Calculated properties

formula & symmetry & case & functional & remark & result \\
\hline
reaction Ni(dmap)2* → Ni(dmap)* + dmap* on Ni/Si-terminated NiSi(111) precovered with 3.9 CH3 per nm² & - & 1.54 nm² cell, dmap: 1-dimethylamino-2-propoxide & RPBE//rev-vdW-DF2 & the barrier may be far too high, as the path may not begin at the reactant's lowest pose; the saddle has no imaginary mode on a rigid slab; the layer rearranges into a higher form than its reference, and a lower one may exist; DFT didn't follow the whole path & energy of the transition state relative to the gas-phase reactant 2.10 eV \\
monoclinic HfO2 & P21/c & Ta on Hf's site next to interstitial H, net spin 1 μB at charge +1 and 0 μB at charge 0, in a metastable form at charge +1 & HISS & one charge is never the lowest (negative U); a lower electronic state was found; one vibration describes it poorly; the host also self-traps holes; such values missed their lab check & emission width at 0 K (hole capture at charge 0) 0.56 eV \\
gaseous AlH2F & - & name: fluorodihydridoaluminium & G0W0@ωB97X-D3(BJ)//ωB97X-D3(BJ) & not checked against measurements & binding energy of occupied level 2 (counted from the highest, with levels of like energy grouped) 14.0 eV; binding energy of occupied level 3 (counted from the highest, with levels of like energy grouped) 15.2 eV; binding energy of occupied level 4 (counted from the highest, with levels of like energy grouped) 16.8 eV; binding energy of occupied level 5 (counted from the highest, with levels of like energy grouped) 36.2 eV \\
thermal ALD of CoSi on Co/Si-terminated CoSi(100) from CoCp2, then SiHCl3, then H2 & - & doses: 10 Pa for 2 s then 100 Pa for 10 s then 100 Pa for 10 s, with 5 s purges & a mean-field microkinetic model on optB88-vdW//rev-vdW-DF2 (worse than guessing on published processes) & this model missed its lab check; growth from the precursor alone may be false; the model has no sink for the precursor's carbon, so any that stays limits growth; some by-products' volatility is assumed; self-limited growth, off the film's composition & net Co growth per cycle (300 °C) 0.49 atoms/nm²; net Si growth per cycle (300 °C) 0.14 atoms/nm² \\
silicon-I & - & Te_Si–Fᵢ center, charge 0, spin 1/2, about C3v symmetry, nucleus: Si with 1 F at 1.72 Å, 3 Si at 2.36 Å and 1 Te at 2.90 Å, 4.5 Å from the atom with the most spin & PBEsol on HSE06 geometries & the cell is far too small for this state; sensitive to the k-mesh & net spin on the atom (in its Voronoi cell) 0.006 electrons \\
amorphous In-Zn oxide (In:Zn = 1:3) & - & Zn atom (neighbours O at 1.93, 1.97, 2.06 and 2.09 Å; nearest metal Zn at 3.01 Å; 2.94 Å from the defect) at an O vacancy (charge +2; the missing O was bonded to 4 Zn; nearest metals Zn at 1.5 Å, Zn at 1.9 Å, Zn at 2.8 Å, Zn at 2.9 Å and Zn at 3.0 Å) & HSE06 on r2SCAN geometries & such values missed their lab check; a learned potential made the glass; includes a lasting rearrangement of the glass & quadrupole coupling C_Q of ⁶⁷Zn 22.0 MHz; field-gradient asymmetry η 0.65 \\
gas-phase ligand exchange Cu(dmap)2 + Al(CH3)3 → Cu(dmap)(CH3) + Al(dmap)(CH3)2 & - & dmap: 1-dimethylamino-2-propoxide & ωB97X-D3(BJ) & - & reaction entropy at 298 K and 1 bar 10.9 J/(mol K); zero-point contribution to the reaction enthalpy 5.0 kJ/mol \\
gaseous tBuCHO & - & name: 2,2-dimethylpropanal & binary-encounter-Bethe (BEB) theory on G0W0 levels//ωB97X-D3(BJ) & this method missed its lab check & peak total electron-impact ionization cross section 14.9 Å² \\